| Formula | Symmetry | System | Functional | Remark | Result |
|---|---|---|---|---|---|
| Al2CrN3 | C2/m, no. 12 | - | PET-OMat-S (machine-learned potential) | - | maximum phonon frequency at Γ (simulation cell) 716.8 cm^-1 |
| C2CuK | P42/mmc, no. 131 | - | DFT (LDA) | doubtful: it relaxed to a cell whose proportions differ from the given one's by over 8% | lowest q = 0 optical phonon frequency ν_opt (minus sign if imaginary) 20.67 cm^-1 |
| Cd4MgS3Te2 | R3m, no. 160 | at the lattice parameters of MgZn4S3Te2 | DFT (r2SCAN) | - | calculated smallest valence-to-conduction band gap at the same k-point 0.764 eV |
| As2FeIrRb | I-4m2, no. 119 | - | optB88-vdW+SOC | - | maximum local spin moment 0.547 Bohr magnetons; highest atom-resolved orbital moment m_L in absolute value 0.004 Bohr magnetons |
| Hf3N4Nb | P-6m2, no. 187 | - | DFT (LDA) | - | near-Fermi-level density of states (DOS, window half-width ≈ 0.2 eV) 0.343 states/eV per atom |
| F7InLuSc | Amm2, no. 38 | - | r²SCAN+SOC | - | formation energy -3.79 eV atom⁻¹ |
| ordered Cd0.25Zn0.75Te | R3m, no. 160 | [11-20] axis strained uniaxially by +3% | DFT (r2SCAN) | - | calculated energy gap 1.29 eV |
| Ge4TaV4Zr3 | I4mm, no. 107 | - | DFT (r2SCAN) | - | density 8.021 g/cm3; average nearest-neighbor distance ⟨d_NN⟩ 2.626 angstrom; unit-cell edge length a 5.197 angstrom; cell length c 14.55 angstrom; ⟨d⟩ from the Ta site to its 5 NNs 2.741 angstrom |